compound, system, functional, remark, Fermi level below the valence band edge (undoped host with as many holes in jellium) [eV]
F-43m phase of SiGe with V-for-Ge substitution at 6.25% of the Ge positions (doping level 1.5×10²¹ cm⁻³), "ordered alloy, periodically repeated neutral dopants, lattice constants fixed at the undoped r2SCAN values, no SOC", LAK on r²SCAN geometries, not checked against measurements, 0.440